Computed values

Task: estimate the DFT-PBEsol result for BaSrIrBiO6 (P1, triclinic).
Answer: mean distance from Sr to its 12 nearest neighbours 2.972 Å

Task: estimate the DFT (r2SCAN) result for ordered Sr0.5Ca1.5ScAg4Ge3 (Fmm2, orthorhombic).
Answer: mean distance from Sr to its 12 nearest neighbours 3.339 Å

Q: What does DFT-PBEsol give for ordered Ba0.5Sr0.5AuSn (Imm2, orthorhombic)?
A: The mean distance from Sr to its 12 nearest neighbours is 3.520 Å.